According to HSE06, CdBe₃S₃Se [Pmm2, orthorhombic] (remark: without LO-TO splitting) has a highest zone-center phonon of 621 cm⁻¹. According to SOGGA, ordered Rb₀.₅K₀.₅Br [Fm-3m, cubic] (remark: without LO-TO splitting) has a highest zone-center phonon of 89 cm⁻¹. At the LDA level, ZnIn₂SnP₄ [I-42m, tetragonal] (remark: without LO-TO splitting) shows a highest zone-center phonon of 360 cm⁻¹. At the HSEsol level, MgIr₃ [Imm2, orthorhombic] (remark: without LO-TO splitting) shows a highest zone-center phonon of 353 cm⁻¹.